Compound	Symmetry	Theory	V/N [Å^3/atom]
orthorhombic Lu₂ZnSi₂	Immm	optPBE-vdW	19.3
trigonal SnZnSe₂	P3m1	r2SCAN+D3(BJ)	27.5
monoclinic PtNiCu₃Al₅	Cm	DFT (r2SCAN)	13.8
rhombohedral Sc₃Sn₂N₄	R3̄m	DFT (r2SCAN)	16.7